Simulation summary

lateral Ge diffusion within the coincidence-lattice interface of Rh(111) on Ti-terminated TiN(111) (domain-matched at 16:13 surface unit cells, 13.9° twist, TiN carrying strains of -0.4% and -0.4%) was studied in RPBE (remark: the same calculation in r2SCAN missed its lab check; an idealized interface; metastable, as the host can rebuild around the defect), where its Ge_Rh–V_Rh pair migration barrier along [-101] equals 1.41 eV and its Ge_Rh–V_Rh pair migration barrier along [1-21] equals 1.41 eV.
Within r2SCAN, Ge diffusion along the coincidence interface of Rh(111) with Al-terminated α-Al2O3(0001) (matched at 3:1 surface cells, rotated by 30°, Al2O3 strained by -2.2% and -2.2%) (remark: this method missed its lab check; an idealized interface; the cell's two interfaces act on each other across the thin layer) is found to have a Ge_Rh–V_Rh pair migration barrier along [-101] of 1.22 eV and a Ge_Rh–V_Rh pair migration barrier along [1-21] of 1.22 eV.